CsKI2O6 (Pm) was studied in r2SCAN, where its Cs–neighbour distance averaged over the 12 closest atoms equals 3.277 Å and its K–neighbour distance averaged over the 12 closest atoms equals 3.254 Å.